vdW-DF2 run on V7Co6 [R-3m, rhombohedral], (10-11) face, 11.9 Å thin film finished: electron work function = 4.71 eV
HSE run on La5Ag4Sn [P4/mmm, tetragonal], (101) face, 14.6 Å thin film finished: computed VBM–CBM gap = 0.00 eV
HSE run on HfTiGe4 [C2/m, monoclinic], (110) face, 5.9 Å thin film finished: density of states N(E) averaged over approximately EF ± 0.2 eV = 0.359 states/eV per atom
HSE run on Zr4PtGa [I422, tetragonal], (100) face, 10.0 Å thin film (remark: doubtful: it includes the strain energy of another functional's geometry) finished: E_surf = 1.97 J/m²
GGA-PBEsol run on Y4TeSSe4 [Cm, monoclinic] finished: mixing enthalpy with respect to C2/m Y2SSe2 and C2/m Y2TeSe2 = -1.716 meV per atom
HSE run on Ti4Ta3NbC8 [P-1, triclinic] finished: density of states N(E) averaged over approximately EF ± 0.4 eV = 0.245 states/eV per atom
PBEsol+DMFT run on SnNbVS6 [P3m1], P substituting for S (site 5 of 6), 16.7% P finished: largest screened d-shell local moment in the paramagnetic phase = 0.973 Bohr magnetons, maximum equal-time d-shell moment = 1.953 Bohr magnetons
r²SCAN run on RbFeS2 [C2/c, monoclinic], (001) face, 9.5 Å thin film finished: largest single-site spin moment (m_max) = 2.207 Bohr magnetons
r²SCAN run on LiAgSb2O4 [Pm, monoclinic] finished: mean atomic volume = 15.7 Å^3/atom
r²SCAN run on PuSb [Fm-3m], (001) surface, 6.2 Å film finished: computed VBM–CBM gap = 0.00 eV
r²SCAN run on Ag3Cu2NiSn2 [P-4m2, tetragonal], Au_{Ni}, on 1 of 4 sublattice sites finished: unit cell dimension a = 4.006 Å, c-axis lattice parameter = 8.207 Å, mean distance between the dopant and its 12 nearest neighbours = 2.883 Å, per-atom volume change ΔV/V0 = 1.849 %
r²SCAN run on Cu3Au-type PdCu3, Li_{Cu}, Li doping level: 4.17% finished: density of states N(E) averaged over approximately EF ± 0.4 eV = 0.344 states/eV per atom
HSE run on Li2BeGe [Imm2, orthorhombic] finished: mean atomic volume = 12.2 Å^3/atom
optB88-vdW run on La2IrRh2Hg [C2/m] (remark: doubtful: it includes the strain energy of another functional's geometry) finished: mixing enthalpy with respect to R-3m La2Rh3Hg and R-3m La2Ir3Hg = -3.349 meV per atom
r²SCAN run on Hf2MoO6 [C2/m, monoclinic] finished: net magnetic moment μ = 0.22 μ_B/atom
HSE12s run on Au5Ag6Sn [Immm, orthorhombic], (001) face, 18.4 Å thin film (remark: doubtful) finished: density of states N(E) averaged over approximately EF ± 0.2 eV = 0.265 states/eV per atom